First-principles data

Crystal & Case & Method & Remark & Result \\
\hline
formation of the TeO(OH)⁺/OH⁻ ion pair in electron collisions with free TeO(OH)2 molecules & - & CCSD(T)//ωB97X-D3(BJ) & not checked against measurements & 0 K thermochemical threshold energy 10.09 eV \\
In–O bond cleavage in In(OH)2(H2O)-OIn(OH)2(H2O) (a cluster model of In2O3) by H2PO4⁻ in aqueous solution & 3 further explicit waters, etchant at 1 mol/L, a path on which the metal first binds the new group & LC-ωPBE-D3(BJ)/SMD//B3LYP-D4 & this method missed its lab check; includes the metal's uptake of water; the metal may hold too few waters; forms with a further bridge, which can be much lower, were left out & Gibbs energy change ΔG for forming the prereaction complex from the separated reactants at 25 °C -43.8 kJ mol⁻¹; activation free energy from the separated reactants to the first transition state (In–O bond formation) at 25 °C -31.2 kJ mol⁻¹; ΔG of the first intermediate (bond unbroken, new non-aqua ligand on the metal) vs. separated reactants at 25 °C -88.9 kJ mol⁻¹; free energy of the second transition state (In–O bond formation and hydrogen transfer) with respect to the isolated reactants at 25 °C -84.8 kJ mol⁻¹; Gibbs energy of the 2nd intermediate with respect to the infinitely separated reactants at 25 °C (bond retained, new group other than water coordinated to the metal) -86.8 kJ mol⁻¹; free energy of the third transition state (In-O bond breaking) with respect to the isolated reactants at 25 °C -42.5 kJ mol⁻¹ \\
reaction MoH2Cp2* → MoHCp2* + H* on Mo(110) precovered with 1.1 (Cp) per nm² & 1.75 nm² cell & r2SCAN+rVV10//rev-vdW-DF2 & the same calculation in rev-vdW-DF2 missed its lab check on clean surfaces' barriers; it may split as it lands; the barrier may be far too high, as the path may not begin at the reactant's lowest pose; only an estimate, as no saddle converged & forward activation barrier from the adsorbed reactant 0.40 eV \\
gaseous InMe(PH3) & name: methyl(phosphine)indium & ωB97X-D3(BJ) & - & ZPVE 1.629 eV \\
silicon (Si) & complex formed by platinum on a lattice site and an oxygen interstitial defect, charge +1, spin 1/2, about Cs symmetry, nucleus: Si with 4 Si at 2.35 to 2.36 Å, 5.84 Å from the atom with the most spin, mean of 2 alike & DD-PBE0 on HSE06 geometries & probably depends on the cell's size & local spin population from Voronoi analysis 0.021 electrons \\
bare Ru(0001) & reaction AlMe3 → AlMe2* + Me* (AlMe3 = trimethylaluminium) at a full inhibitor layer of butanethiol (bound by BuSH → C4H9S* + ½ H2; 5.7 per nm²), less one molecule per cell,, 1.57 nm² cell & rev-vdW-DF2//r2SCAN+rVV10 & not checked against measurements & energy of the adsorbed products relative to the separated reactants -0.90 eV \\
Rh^h-stacked bilayer WS2 (AbA AbA) & under a vertical pressure of 8 GPa, sites lettered from the bottom, anions in capitals & DFT-LDA & not checked against measurements & enthalpy relative to AbA BcB stacking 334.53 meV per unit cell; d_int (distance between the layers' facing atomic planes) 3.095 angstrom \\
a-SiN:H with 20 at.% H (Si44N62H26 model) & one H2O molecule, at one cell's lowest site, centred 2.06 Å from the nearest atom of the undisturbed glass, closest contact H to H 1.69 Å, at rest & r2SCAN+rVV10 & the glass is a bond-switching model; for the intact gas, which may also react with the glass & Bader charge q_mol of the molecule -0.07 e; internuclear distance of the longest bond in the molecule 0.997 angstrom; maximum displacement d_max of any glass atom 0.66 angstrom; strain energy stored in the glass 0.13 eV \\